First-principles data

At the r2SCAN+rVV10 level, Mg-Ta co-doped m-Hf0.5Zr0.5O2 (P21/c), 6.25 cat% Mg and 12.5 cat% Ta (stress-free, one quasi-random Hf13Zr13Ta4Mg2O64 cell) shows a mean Bader charge of Ta of 3.02 e, a mean Bader charge of Hf of 2.72 e, a mean Bader charge of Zr of 2.68 e, a mean Bader charge of Mg of 1.78 e and a mean Bader charge of O of -1.34 e.